Hf substituting for Ti (site 2 of 3) in Ta4Ti3C7 (R3m) (11.1% Hf) was studied in r²SCAN, where its lattice constant a equals 3.132 Å, its lattice constant c equals 53.56 Å, its mean distance from the doped site to its 6 nearest neighbours equals 2.249 Å and its change in volume per atom equals 1.022 %.
Rb$_{4}$K$_{4}$Ag$_{4}$AsP$_{3}$ (#8) was studied in GGA-PBEsol, where its electron effective mass equals 0.35 electron masses.
Within r²SCAN, MgCd$_{2}$Y$_{3}$PtCu$_{2}$ (#38) is found to have a density of states within about 0.4 eV of the Fermi level of 0.770 states/eV per atom and an energy of mixing from Mg3Y3PtCu2 and Cd3Y3PtCu2 in the P-62m structure of -7.975 meV/atom.
Within r2SCAN+D3(BJ), a Se$_{\mathrm{Br}}$ center in YHBrI (#186) (1 in 8) (remark: doubtful: the moment doesn't fit the electron count, so bands are partly filled on this k-mesh) is found to have a calculated widest gap near the Fermi level of 3.177 eV and a calculated gap between filled and empty levels of 0.000 eV.
Within GGA-PBEsol, Ru$_{4}$Pt (#194) is found to have a volume of 14 Å³ per atom.
Ca$_{6}$IrAg$_{5}$ (#65) was studied in MACE-MPA-0 (machine-learned potential), where its bulk modulus equals 37 GPa.
Within r2SCAN+rVV10, a neutral V$_{\mathrm{Sn}}$ center in a sheet of MgSnAt$_{4}$ (36-atom cell, from the pure elements) (remark: doubtful: it includes the strain energy of another functional's geometry) is found to have a formation energy of 1.8 eV.
A (110)-oriented surface of Al$_{2}$SiTe (#122) (14.7 Å film) was studied in GGA-PBEsol, where its electron affinity equals 4.5 eV.
Within HSE, a (100)-oriented surface of AuTlS$_{2}$ (#127) (7.4 Å film) is found to have a calculated smallest direct gap of 1.695 eV.
Within PET-MAD-S 1.6 (machine-learned potential), HfZr4BN4 (Cm) is found to have a formation energy of -1.8 eV per atom.
Within DFT-LDA, a Sb$_{\mathrm{Si}}$ center in NiSiP$_{2}$ (#156) (1 in 9) (remark: doubtful: it includes the strain energy of another functional's geometry) is found to have a substitution energy of 1.4 eV.
Within HSE, a (10$\bar{1}$0)-oriented surface of BaMg$_{2}$FeH$_{8}$ (#164) (3.9 Å film) is found to have a calculated band gap of 3.5 eV.
Al$_{2}$AsN (#8) was studied in BLYP, where its electron effective mass equals 0.18 electron masses.
Within DD-RSH-CAM, a Mn$_{\mathrm{Sn}}$ center in ilmenite cadmium metastannate (#148) (1 in 8) is found to have a calculated widest gap near the Fermi level of 4.082 eV, a calculated gap between filled and empty levels of 4.082 eV, a net spin moment of the cell of 3 μB and a largest spin moment on one atom of 3.101 μB. When undoped CdSnO3 (ilmenite, R-3) is measured, the band gap is 3.07 eV.
A (110)-oriented surface of Fe$_{4}$PtNi (#47) (8.3 Å film) was studied in HSE, where its density of states within about 0.2 eV of the Fermi level equals 0.354 states/eV per atom, its spin polarisation near the Fermi level equals -50.39 % and its largest spin moment on one atom equals 3.387 μB.
Within HSE, a (100)-oriented surface of HfPd$_{2}$Cu (#59) (9.1 Å film) is found to have a density of states within about 0.2 eV of the Fermi level of 0.413 states/eV per atom.